According to MS2, CsCl-type TmCd (Pm$\bar{3}$m) has a longitudinal wave velocity v$_{l}$ of 3.38 km/s, a transverse acoustic velocity of 1.80 km/s and a Debye temperature θ$_{D}$ of 201 K.
According to r2SCAN+D3, hexagonal HfB$_{2}$ has a C$_{33}$ of 470 GPa, a C$_{44}$ of 279 GPa and a C$_{66}$ of 285 GPa.